Simulation summary

At the HSE06 on r2SCAN geometries level, an O atom (bonded to 2 In and 2 Zn; 2.77 Å from the defect) at an O vacancy holding one H (charge -1; as H on metal; the missing O was bonded to 2 In, 1 Ga and 1 Zn; nearest metals Zn at 2.1 Å, Ga at 2.2 Å, In at 2.6 Å, Ga at 3.2 Å and In at 3.2 Å) in low-density amorphous structure of InGaZnO4 at 4.75 grams per cubic centimetre (remark: such values missed their lab check; a learned potential made the glass; it may ionize in a larger cell; metals trap two of the electrons, and in HSE06 such forms are almost never as stable as charge +1; includes a lasting rearrangement of the glass; the sign means little, as η is near 1) shows a nuclear quadrupole coupling constant C_Q of ¹⁷O of 4.14 MHz.
At the PBEsol + a Boltzmann size-effect model level, L12 PdCu3 (space group Pm-3m) (averaged over orientations, single crystal with fully diffuse surfaces) (remark: not checked against measurements; its bulk resistivity comes from a calculation that missed its lab check) shows a thin-film resistivity at 295 K and 5 nm thickness of 9.65 μΩ-cm, a thin-film resistivity at 295 K and 10 nm thickness of 6.44 μΩ-cm, a thin-film resistivity at 295 K and 20 nm thickness of 4.63 μΩ-cm and a thin-film resistivity at 295 K and 50 nm thickness of 3.42 μΩ-cm.
At the transition-state theory on rev-vdW-DF2//r2SCAN+rVV10 level, the reaction [C8H17O3P]H* + RuO4 → [C8H17O3P]ORuO2(OH)* at a full inhibitor layer of octylphosphonic acid (bound by OctPO3H2 + OH* → PC8H18O3* + H2O; 4.1 per nm²), less one molecule per cell, on amorphous SiO2 with 4.1 OH per nm² (1.45 nm² cell, gas at 10 Pa) (remark: not checked against measurements; an unconfirmed saddle; one patch of a glass that a learned potential made; the reference layer relaxed to a lower form; the slab has a lower form; with estimated vibrations) shows a log10 of the site-normalised net rate (s⁻¹) at 150 °C, parallel reactions not considered of -8.2, a log10 of the site-normalised net rate (s⁻¹) at 250 °C, parallel reactions not considered of -6.5 and a log10 of the site-normalised net rate (s⁻¹) at 350 °C, parallel reactions not considered of -6.2.
At the a collision-limit estimate on r2SCAN-D4//PBE0-D3(BJ) level, the gas-phase reaction NiCl2(py) → NiCl2 + pyridine (py: pyridine) (remark: not checked against measurements) shows a log10 k_∞ (s⁻¹), upper bound, 200 °C of 2.6, a log10 k_∞ (s⁻¹), upper bound, 300 °C of 5.2 and a log10 k_∞ (s⁻¹), upper bound, 400 °C of 7.0.
According to TASK on r2SCAN geometries, Mo-doped β-Ga2O3 (C2/m, 1.67% of Ga sites substituted, 6.3×10²⁰ cm⁻³) (periodic array of neutral dopants, site beside 6 O, at the undoped r2SCAN lattice, no spin-orbit coupling) (remark: not checked against measurements) has a magnetic moment per dopant atom of 3 μ_B, a magnetic moment of the molybdenum atom of 2.64 μ_B and a magnetic moment on the atoms neighboring Mo of -0.02 μ_B.
At the TASK on r2SCAN geometries level, 3C-SiC:B (F-43m, [B] = 3.0×10²¹ cm⁻³, 6.25% of Si sites) (periodic array of neutral dopants, at the undoped r2SCAN lattice, no spin-orbit coupling) (remark: not checked against measurements) shows a doped-to-undoped band velocity ratio at the Fermi surface, corrected for supercell band folding of 1.02, an unfolded-band spectral weight at k_F of 90 %, a boron admixture in the band at the Fermi energy of 3.0 % and a projection of the pristine host band onto the atom the dopant replaces, at the Fermi surface of 1.7 %.
According to ωB97M-V//r2SCAN+rVV10, SiH2Cl2 on hydroxylated anatase TiO2(001) with 4.7 terminal OH per nm² (coverage 0.78 per nm², intact) (remark: not checked against measurements; partly dissociated, with a bond stretched by over 18%; the real surface's reconstruction is left out) has a ΔE_ads (negative means binding) of -0.82 eV.
According to PBEsol (partly with r2SCAN force constants) + T-matrix and Boltzmann transport, Mo on Ga's site in zinc-blende GaAs (space group F-43m) (charge -1, no free-carrier scattering, 1e20 defects/cm³) (remark: the same calculation in r2SCAN missed its lab check on dopants that give free carriers; the defect's scattering is probably a little low; the change in the bonds probably reaches beyond the atoms calculated; from a small supercell, whose images affect the defect strongly; sensitive to a small gap between the defect's levels) has a relative reduction in κ_ph (300 K) of 22 % and an increase in thermal resistivity at room temperature of 7.7 m K/kW.
At the ωB97M-V/SMD//B3LYP-D4 level, the aqueous cleavage of the Sn-O bond of Sn(CH3)(OH)2-OSn(OH)2CH3 (a cluster model of a tin-oxo resist) by NH3 (3 further explicit waters, etchant at 1 mol/L, a path on which the metal first binds the new group) (remark: this method missed its lab check; the metal has fewer neighbors than in many solids, so may react far more easily than its film; the metal may hold too few waters; ωB97M-V's barriers on metals are below measured ones; forms with a further bridge, which can be much lower, were left out) shows an electronic part (gas phase) of the Gibbs activation barrier at 25 °C of 75.8 kJ mol⁻¹, a continuum solvation contribution to the Gibbs energy of activation at 25 °C of -35.6 kJ mol⁻¹, a ΔZPE‡ at 25 °C of -15.0 kJ mol⁻¹, a thermal enthalpy correction to ΔG‡ (excluding ZPE) at 25 °C of -0.5 kJ mol⁻¹ and a −TΔS contribution to ΔG‡ at 25 °C of 0.1 kJ mol⁻¹.
According to RPBE//r2SCAN+rVV10, the etch step F2(g) → F (on a further H) + F (on the site's neighbour Si), with the surface's Si-H parted, which frees HF (the first reaction of F2 near the Si-Si chain bond of (*Si)(*SiH)2SiF) on H-terminated Si(110) (one H per surface Si atom) (1.25 nm² cell) (remark: not checked against measurements) has an energy of reaction (infinitely separated reactants to product) of -6.31 eV.
At the harmonic transition-state theory on r2SCAN+rVV10//rev-vdW-DF2 level, the formation of SiHCl* and an adsorbed chlorine atom from SiHCl2* on silicon-terminated C49-type TiSi2(021) (Miller indices for a < c < b) (remark: the same calculation in rev-vdW-DF2 missed its lab check on barriers) shows a lg(k_fwd/s⁻¹) at 200 °C of 5.6, a lg(k_fwd/s⁻¹) at 300 °C of 6.8, a lg(k_fwd/s⁻¹) at 400 °C of 7.6 and a base-10 logarithm of the per-site reverse rate constant in s⁻¹ at 300 °C and unit coverages of 2.0.
According to r2SCAN+rVV10, a free-standing (010) film of 6 cation layers cut from polar orthorhombic (Pca21) HfO2 (polar axis c, with 4 H2O taken up on each face per 26 Å² cell) (remark: not checked against measurements; some molecules are loosely bound and turn easily; sensitive to the arrangement of H; the k-mesh can miss a band edge) has an EA (bulk band edge, mean of both faces) of 2.84 eV.